We ran r2SCAN on a free-standing 2D crystal of GeSe₂ (biaxially strained in plane by +0.8%) and found that its ionization potential is 6.02 eV. We ran PBEsol on a sheet of V2Se3Te (+2.4% biaxial strain in its plane) (remark: doubtful) and found that its ionization potential is 5.18 eV. We ran r2SCAN on a free-standing 2D crystal of GeSb₂Te₄ (remark: doubtful) and found that its ionization potential is 4.67 eV. When a free-standing 2D crystal of BiSbSeTe₂ (-3% uniaxial strain along the shortest lattice vector) is calculated with PBEsol, the ionization potential is 4.98 eV. We ran LDA on a sheet of GeSSe (+3% biaxial strain in its plane) (remark: doubtful) and found that its ionization potential is 6.35 eV. When a free-standing 2D crystal of H₂ZnO₂ (biaxially strained in plane by +1%) is calculated with PBEsol, the ionization potential is 3.85 eV. When a free-standing 2D crystal of Al₄TeSSe₂ is calculated with PBE+D3(BJ) (remark: doubtful), the ionization potential is 5.30 eV. We ran PBE on a free-standing 2D crystal of SrBrI (remark: doubtful) and found that its ionization potential is 6.71 eV. We ran revPBE+D3 on a free-standing 2D crystal of Bi₂S₃ and found that its ionization potential is 6.28 eV. We ran LDA on a free-standing 2D crystal of GeBi₂Se₂Te₂ (remark: doubtful) and found that its ionization potential is 5.37 eV. When a sheet of Sc2Se2Te (+3.6% biaxial strain in its plane) is calculated with r2SCAN, the ionization potential is 6.23 eV. When a free-standing 2D crystal of AgBr (same cell size and shape as AgI) is calculated with r2SCAN+D3(BJ), the ionization potential is 6.61 eV. We ran r2SCAN+D3(BJ) on a free-standing 2D crystal of In₂Ga₄Se₃S₃ (+6% uniaxial strain along the shortest lattice vector) (remark: doubtful) and found that its ionization potential is 6.17 eV. When a sheet of ZrPtSe2Te2 is calculated with HSE06 (remark: doubtful), the ionization potential is 5.19 eV. When a free-standing 2D crystal of InGaSSe is calculated with LDA, the ionization potential is 6.17 eV. When a free-standing 2D crystal of TiPt₂Se₃S₃ is calculated with PBE+D3(BJ) (remark: doubtful), the ionization potential is 5.46 eV. We ran PBEsol on a free-standing 2D crystal of HfPt₃Se₈ (biaxially strained in plane by +0.8%) and found that its ionization potential is 5.32 eV. When a sheet of BiSb3S6 (+2% uniaxial strain in its plane, at right angles to a shortest lattice vector, other dimensions held) is calculated with PBE (remark: doubtful), the ionization potential is 5.42 eV. We ran PBEsol on a free-standing 2D crystal of GeS (biaxially strained in plane by +1.5%) and found that its ionization potential is 4.83 eV. We ran rev-vdW-DF2 on a free-standing 2D crystal of WV₂MoO₁₀ (biaxially strained in plane by +0.5%) and found that its ionization potential is 5.78 eV. We ran PBE on a free-standing 2D crystal of InGaS₂ and found that its ionization potential is 6.30 eV. When a free-standing 2D crystal of MgI₂ is calculated with HSE06, the ionization potential is 7.40 eV. When a free-standing 2D crystal of MoSSe is calculated with PBE (remark: doubtful), the ionization potential is 5.88 eV. When a free-standing 2D crystal of GeSe is calculated with PBEsol, the ionization potential is 4.30 eV.